DFT results

DFT-r2SCAN gives monoclinic Ni3Pt4B2 (nickel platinum boride) (C2/m) a real part of the dielectric constant at a wavelength of 633 nm of -8.4 and an imaginary permittivity ε″ at 633 nm of 18. DFT-r2SCAN predicts that monoclinic Mg7Pd2Ga2 intermetallic (C2/m) has a real part of the dielectric constant at a wavelength of 633 nm of -16 and an imaginary permittivity ε″ at 633 nm of 24. DFT-r2SCAN predicts that tetragonal Y2Pd5In intermetallic (I4mm) has a real part of the dielectric constant at a wavelength of 633 nm of -2.0 and an imaginary permittivity ε″ at 633 nm of 16. DFT-r2SCAN predicts that LaHfN2 (R-3m) has a real part of the dielectric constant at a wavelength of 633 nm of -1.5 and an imaginary permittivity ε″ at 633 nm of 2.0. DFT-r2SCAN predicts that monoclinic YHf3Zr2N6 (yttrium hafnium zirconium nitride) (C2/m) has a real part of the dielectric constant at a wavelength of 633 nm of -14 and an imaginary permittivity ε″ at 633 nm of 5.0. DFT-r2SCAN gives MgZr2Rh4Zn (R-3m) a real part of the dielectric constant at a wavelength of 633 nm of -1.9 and an imaginary permittivity ε″ at 633 nm of 11. DFT-r2SCAN gives W4BeB3 (Pmm2) a real part of the dielectric constant at a wavelength of 633 nm of -4.8 and an imaginary permittivity ε″ at 633 nm of 19. DFT-r2SCAN gives monoclinic Cu5Au6Sb (copper gold antimonide) (P2/m) a real part of the dielectric constant at a wavelength of 633 nm of -13 and an imaginary permittivity ε″ at 633 nm of 13. DFT-r2SCAN predicts that Mg2TiGa (P4/mmm) has a real part of the dielectric constant at a wavelength of 633 nm of 3.8 and an imaginary permittivity ε″ at 633 nm of 26. DFT-r2SCAN predicts that tetragonal Pd9PtIn2 intermetallic (P4/mmm) has a real part of the dielectric constant at a wavelength of 633 nm of -10 and an imaginary permittivity ε″ at 633 nm of 17. DFT-r2SCAN predicts that hexagonal Ca3Pd2In3Ge (calcium palladium indium germanide) (P-62m) has a real part of the dielectric constant at a wavelength of 633 nm of 1.5 and an imaginary permittivity ε″ at 633 nm of 19. DFT-r2SCAN gives tetragonal BaRuZn2Ge (barium ruthenium zinc germanide) (P4/mmm) a real part of the dielectric constant at a wavelength of 633 nm of 12 and an imaginary permittivity ε″ at 633 nm of 11. DFT-r2SCAN predicts that monoclinic Ta3Mo intermetallic (P21/m) has a real part of the dielectric constant at a wavelength of 633 nm of -0.30 and an imaginary permittivity ε″ at 633 nm of 19. DFT-r2SCAN gives hexagonal Nb4AuC2Sb (P-6m2) a real part of the dielectric constant at a wavelength of 633 nm of -1.2 and an imaginary permittivity ε″ at 633 nm of 22. DFT-r2SCAN gives orthorhombic La5Ni6 intermetallic (Cmmm) a real part of the dielectric constant at a wavelength of 633 nm of -3.6 and an imaginary permittivity ε″ at 633 nm of 26. DFT-r2SCAN predicts that Y3Pd7Ge4 (C2/m) has a real part of the dielectric constant at a wavelength of 633 nm of -0.57 and an imaginary permittivity ε″ at 633 nm of 16. DFT-r2SCAN gives ScAuAl (Pnma) a real part of the dielectric constant at a wavelength of 633 nm of 0.22 and an imaginary permittivity ε″ at 633 nm of 18. DFT-r2SCAN predicts that monoclinic Ca2GaSn intermetallic (P21/m) has a real part of the dielectric constant at a wavelength of 633 nm of 7.0 and an imaginary permittivity ε″ at 633 nm of 20. DFT-r2SCAN gives hexagonal La5Mg intermetallic (P-62m) a real part of the dielectric constant at a wavelength of 633 nm of -19 and an imaginary permittivity ε″ at 633 nm of 24. DFT-r2SCAN predicts that hexagonal Nd5Si3C (P63/mcm) has a real part of the dielectric constant at a wavelength of 633 nm of 5.9 and an imaginary permittivity ε″ at 633 nm of 15. DFT-r2SCAN gives orthorhombic Sr3Zn8In3 intermetallic (Immm) a real part of the dielectric constant at a wavelength of 633 nm of -17 and an imaginary permittivity ε″ at 633 nm of 22. DFT-r2SCAN gives monoclinic Ca3Ge3Si (C2/m) a real part of the dielectric constant at a wavelength of 633 nm of 6.4 and an imaginary permittivity ε″ at 633 nm of 13. DFT-r2SCAN gives orthorhombic YCu2ZnGa intermetallic (Imm2) a real part of the dielectric constant at a wavelength of 633 nm of -12 and an imaginary permittivity ε″ at 633 nm of 7.7. DFT-r2SCAN predicts that cubic TiCoRhAl intermetallic (F-43m) has a real part of the dielectric constant at a wavelength of 633 nm of 16 and an imaginary permittivity ε″ at 633 nm of 16. DFT-r2SCAN predicts that tetragonal Zr3Pt12Al intermetallic (P4/mmm) has a real part of the dielectric constant at a wavelength of 633 nm of 10 and an imaginary permittivity ε″ at 633 nm of 39. DFT-r2SCAN predicts that orthorhombic SrMg2Pt intermetallic (Cmcm) has a real part of the dielectric constant at a wavelength of 633 nm of -9.1 and an imaginary permittivity ε″ at 633 nm of 9.5. DFT-r2SCAN predicts that monoclinic Y2Cu2P3 (yttrium copper phosphide) (C2/m) has a real part of the dielectric constant at a wavelength of 633 nm of 12 and an imaginary permittivity ε″ at 633 nm of 17. DFT-r2SCAN gives orthorhombic ScPd3Cu2 intermetallic (Cmmm) a real part of the dielectric constant at a wavelength of 633 nm of -3.5 and an imaginary permittivity ε″ at 633 nm of 21. DFT-r2SCAN predicts that tetragonal Y2Ru5AlSi2 (yttrium ruthenium aluminum silicide) (P4/mbm) has a real part of the dielectric constant at a wavelength of 633 nm of 7.4 and an imaginary permittivity ε″ at 633 nm of 13. DFT-r2SCAN gives YPd8Cu4 (I4/mmm) a real part of the dielectric constant at a wavelength of 633 nm of -3.1 and an imaginary permittivity ε″ at 633 nm of 21. DFT-r2SCAN predicts that tetragonal MgTiPd intermetallic (P4/nmm) has a real part of the dielectric constant at a wavelength of 633 nm of -3.7 and an imaginary permittivity ε″ at 633 nm of 25. DFT-r2SCAN predicts that orthorhombic ZrCoSi3 (zirconium cobalt silicide) (Cmmm) has a real part of the dielectric constant at a wavelength of 633 nm of 9.3 and an imaginary permittivity ε″ at 633 nm of 20.